{"formula": "slab model of the tetragonal ZrO₂ (112) surface (P42/nmc, free-standing, 8 cation layers)", "case": "3 adsorbed NH₃ per face per 37 Å² surface unit cell, indices based on a 3.6 × 3.6 × 5.2 Å unit cell", "xc": "r²SCAN+rVV10", "remark": "not checked against measurements; it may have no barrier to the lower form; only metastable", "average Bader charge on the cations of cation plane 1, counting inwards from the surface (mean of the two sides) [e]": 2.65, "average Bader charge on the cations of cation plane 2, counting inwards from the surface (mean of the two sides) [e]": 2.68, "average Bader charge on the cations of cation plane 3, counting inwards from the surface (mean of the two sides) [e]": 2.69, "average Bader charge on the cations of cation plane 4, counting inwards from the surface (mean of the two sides) [e]": 2.69}